(100)-oriented YPt$_2$Si$_2$ surface (space group P4/nmm, #129), t$_{film}$ = 4.2 Å
functional: PET-MAD-S 1.6 (machine-learned potential)
surface energy: 1.43 J/m2

orthorhombic TiNiSi (space group Pnma, #62)
functional: PBE+rVV10L
density of states within about 0.4 eV of the Fermi level: 0.558 states/eV per atom

InGaSb$_2$ (space group P$\bar{4}$m2, #115), Ge on the In site, with 25% germanium
functional: r2SCAN
lattice constant a: 4.470 Å
lattice constant c: 12.71 Å
mean distance from the doped site to its 4 nearest neighbours: 2.729 Å
change in volume per atom: -0.683 %

Sb$_2$Se$_3$ (space group Pnma, #62)
functional: r2SCAN+D4
remark: doubtful: the k-points may have missed a band edge, or a crossing of bands
calculated band gap: 1.02 eV
observed: band gap 1.15 eV